4H-SiC (No. 186), interstitial platinum (Pt_i), 4H polytype, charge -1, spin 1/2, about C1 symmetry, nucleus: Si with 4 C at 1.87 to 1.90 Å and 1 Si at 2.54 Å, 2.54 Å from the atom with the most spin
functional: PBEsol on HSE06 geometries
remark: the isotropic part lacks core polarization
isotropic part of the ²⁹Si hyperfine tensor: -34.3 MHz
²⁹Si anisotropic hyperfine parameter b (with A∥ = a + 2b): -0.93 MHz